First-principles data

ordered Cd0.4Zn0.6Te (I-4m2) by DFT-PBEsol → electron effective mass 0.07 m_e
RbBiOTe (R3m) by DFT-PBEsol → electron effective mass 0.25 m_e
SnBa2GeO6 (P21) by DFT (LDA) → electron effective mass 0.42 m_e
Zn5S2SeTe2 (R3m) by AM05 → electron effective mass 0.11 m_e
ZnBeS2 (I-42d) by vdW-DF-cx → electron effective mass 0.40 m_e
K2PbSeSO8 (R3m) by DFT-PBEsol (remark: doubtful) → electron effective mass 0.88 m_e
Al4Ba3O9 (R-3m) by mTASK → electron effective mass 0.87 m_e
barium aluminum sulfide (BaAl2S4) (I422) by DFT-r2SCAN → electron effective mass 0.64 m_e
AlGaPSb (Pmm2) by DFT-r2SCAN → electron effective mass 0.16 m_e
PtHfLi4O6 (C2) by DFT-PBEsol → electron effective mass 2.19 m_e
CdNaCl3 (Pm-3m) by DFT (LDA) → electron effective mass 0.24 m_e
SrIn2Se4 (I422) by WC → electron effective mass 0.20 m_e
TlLi2AsO4 (I-42m) by DFT-r2SCAN → electron effective mass 0.78 m_e
KSeO2H (P21/m) by MGGAC (remark: doubtful) → electron effective mass 0.91 m_e
Hf2TiO6 (P-31m) by r2SCAN+rVV10 → electron effective mass 1.50 m_e
Zn4MgTe4Se (I-4) by DFT (LDA) → electron effective mass 0.09 m_e